crystal	symmetry	system	functional	remark	theoretical band gap Eg [eV]
VK2Cl3F	Immm	(010) surface, d_slab = 4.9 Å	HSE12s	not the ground state	3.76
Ga4InP4Sb	Imm2	-	HSE06	-	0.81
PdBa3O4	I4/mmm	-	HSE06	-	3.73
Mo9W	P4/mmm	(110) surface, d_slab = 8.9 Å	HSE06	-	0.00
WN2	P6_422	(10-11) surface, d_slab = 11.9 Å	PBEsol	doubtful: the gap is so narrow that the bands may be crossed or inverted	0.02
Co4Ta3Ge2Si2	Immm	-	HSE06	-	0.00
Cd3Zn3Ba5	P-6m2	-	HSEsol+SOC	-	0.00
RhPdAu7	Imm2	-	PBEsol	-	0.00
In4GaAlN3As3	Cm	-	BEEF-vdW	-	0.00
Al3Zn	P4/mmm	(110) surface, d_slab = 6.0 Å	HSE06	-	0.00
CdI2-type VBr2	-	-	rVV10	not the ground state	1.16
Pd2LaGeSb	P4/nmm	-	r²SCAN	-	0.00
Li3PS4	I-42m	-	DSH	-	4.91
PbLa2I2	P-3m1	freestanding sheet, 3L	r²SCAN+D3(BJ)	-	0.47
BaPtGa3	-	(100) film, about 11 Å thick, with Al for the outermost Ga	HSE06	-	0.00
Pt7Rh3	-	(100)-cut slab, ~14 Å slab cut parallel to {110} of the cubic parent structure, with Au occupying the outermost Pt sites	r²SCAN	-	0.00
Sc2GeO2	I4/mmm	-	r²SCAN	-	0.00
TiNbMo	P3m1	(11-20) surface, 6.7 Å film	optB88-vdW	-	0.00
MnIr2Ni6	P-1	(100) surface, 8.6 Å film	HSE06	not the ground state	0.00
CsHSe	R3m	(11-20) surface, d_slab = 8.4 Å	r²SCAN	-	3.12
Ti2PdCu2Zn2	R-3m	(10-11) surface, 3.6 Å film	PBEsol+DMFT	-	0.00
In4AuRh	P4/mmm	(101) surface, d_slab = 7.4 Å	HSEsol	-	0.00
WMoSi6C8	Amm2	-	LDA	-	0.00
ZrW2Cr2MoN6	P312	-	sX-LDA	-	0.00